Calculated properties

| formula | case | functional | remark | log10 of the net rate per site in s⁻¹, ignoring competing reactions (150 °C) | log10 of the net rate per site in s⁻¹, ignoring competing reactions (250 °C) | log10 of the net rate per site in s⁻¹, ignoring competing reactions (350 °C) |
|---|---|---|---|---|---|---|
| amorphous HfO2 with 6.7 OH per nm² | reaction [C2H3O2]* + Hf(NO3)4 → NO3* + [C2H3O2]Hf(NO3)3* at a full inhibitor layer of acetic acid (bound by AcOH + OH* → C2H3O2* + H2O; 6.7 per nm²), less one molecule per cell,, 1.19 nm² cell, gas at 10 Pa | transition-state theory on r2SCAN+rVV10 | not checked against measurements; from a constrained structure, not a true saddle; one patch of a glass that a learned potential made; the product can fall back, so it assumes a further step that takes 1 s; with estimated vibrations | -10.5 | -9.9 | -10.9 |
| dried amorphous SiO2, with strained, exposed Si and 1.4 free OH per nm² | reaction O-H* + Ru(tmm)(CO)3 → O-Ru(CO)3(tmm·H)* (Ru(tmm)(CO)3 = tricarbonyl(trimethylenemethane)ruthenium) at a full inhibitor layer of butanethiol (bound by BuSH → C4H9S* + H*; 0.7 per nm²), 1.45 nm² cell, gas at 10 Pa | transition-state theory on rev-vdW-DF2//r2SCAN+rVV10 | not checked against measurements; from a constrained structure, not a true saddle; one patch of a glass that a learned potential made; the product can fall back, so it assumes a further step that takes 1 s; the slab has a lower form; the true top may be higher; with estimated vibrations | -7.1 | -7.5 | -8.5 |
| clean (110) surface of tungsten | reaction HfI4 → HfI4* (between the inhibitors) at a full inhibitor layer of (dimethylamino)trimethylsilane (bound by SiMe3(NMe2) → SiC5H14N* + ½ H2; 2.0 per nm²), A = 1.48 nm², P = 10 Pa | transition-state theory on r2SCAN+rVV10 | not checked against measurements; from a constrained structure, not a true saddle; other bonds change too; the inhibitors move aside, over an unknown barrier; the top may be a constrained point on the way into the layer; with estimated vibrations | 1.5 | 0.9 | 0.5 |
| clean (111) surface of copper | reaction AlHMe2 → AlHMe* + Me* (AlHMe2 = hydridodimethylaluminium) at a full inhibitor layer of aniline (bound by aniline → C6H6N* + ½ H2; 5.4 per nm²), A = 1.48 nm², P = 10 Pa | transition-state theory on r2SCAN+rVV10 | not checked against measurements; an inhibitor lifts off the surface, over an unknown barrier; from a constrained structure, not a true saddle; includes a rearrangement of the surface; other bonds change too; the inhibitors move aside, over an unknown barrier; the product can fall back, so it assumes a further step that takes 1 s; the top may be a constrained point on the way into the layer; with estimated vibrations | -4.5 | -5.3 | -6.3 |